{"compound": "AlN", "system": "germanium on the aluminum site complexed with sulfur on the nitrogen site, charge +1, spin 1/2, about Cs symmetry, nucleus: Al with 4 N at 1.88 to 1.92 Å, 2.67 Å from the atom with the most spin, mean of 2 alike", "method": "r2SCAN on HSE06 geometries", "remark": "this charge is never the stable one; the isotropic part lacks core polarization", "a_iso(²⁷Al) [MHz]": -14.5, "b(²⁷Al) = (A∥ − A_iso)/2 [MHz]": 2.75}
{"compound": "α-Al2O3", "space_group": "R-3c, No. 167", "system": "chromium on the aluminum site, charge +2, spin 1/2, about C1 symmetry, nucleus: Al with 6 O at 1.82 to 2.05 Å, 2.84 Å from the atom with the most spin", "method": "DD-PBE0 on HSE06 geometries", "remark": "the isotropic part lacks core polarization", "a_iso(²⁷Al) [MHz]": 14.4, "b(²⁷Al) = (A∥ − A_iso)/2 [MHz]": 1.63}